| compound | symmetry | functional | calculated electronic band gap [eV] | experimental value |
|---|---|---|---|---|
| hafnium oxide | Pbcn, orthorhombic | WC | 4.66 | HfO2 (amorphous): band gap 5.7 eV (electron energy loss spectroscopy) |